Within rev-vdW-DF2, the band of the O-H stretch of weakly hydrogen-bonded OH bonded to Si (the lower in wavenumber of 2 such; one mode per cell) at the reacting site before the step O-H* + Hf(NEt2)4 → O-Hf(NEt2)3* + HNEt2 on SiO₂(101) (α-cristobalite, 4.9 single silanols/nm²) (cell area 1.6 nm²) (remark: not checked against measurements) is found to have an out-of-plane IR intensity per cell of 17 km/mol.